Simulation summary

We ran DFT-r2SCAN on Mg₂Os₄Si₅ (space group Ibam) and found that its E_f is -0.20 eV per atom. When NaLi₂In₃Se₃S₃ (space group I2₁2₁2₁) is calculated with r²SCAN+rVV10, the bulk modulus B0 is 37 GPa.